DFT results

Compound; Symmetry; System; Functional; Remark; Result
La2C2N4O; C2/c; -; HSE06+BSE; doubtful; "binding energy of the lowest direct exciton 0.625 eV; energy of the lowest bright exciton 4.124 eV; refractive index at 589 nm with excitons 2.225"
SiC2N4; Pn-3m, #224; +2% (001) biaxial strain; HSE06+BSE; -; "binding energy of the lowest direct exciton 2.028 eV; energy of the lowest bright exciton 4.259 eV; refractive index at 589 nm with excitons 1.734"
Na2ZrSeO6; R-3, #148; -1% (0001) biaxial strain; HSE06+BSE; -; "binding energy of the lowest direct exciton 0.536 eV; refractive index at 589 nm with excitons 2.027"
Cs3ClBr2; P-3m1; -; G0W0+BSE; -; "binding energy of the lowest direct exciton 0.946 eV; energy of the lowest bright exciton 6.445 eV; refractive index at 589 nm with excitons 1.620"